Calculated properties

hydrogen diffusion along the Σ11 (113)[1$\bar{1}$0] symmetric tilt grain boundary in face-centered cubic aluminum by PBEsol (remark: the same calculation in r2SCAN missed its lab check) -> migration barrier of the interstitial H (along [1-10]) 0.08 eV, migration barrier of the interstitial H (along [33-2]) 0.22 eV
H diffusion along the Σ7 (321)[-111] symmetric tilt grain boundary in fcc Rh by r²SCAN (remark: this method missed its lab check) -> migration barrier of the interstitial H (along [-111]) 0.14 eV, migration barrier of the interstitial H (along [1-45]) 0.25 eV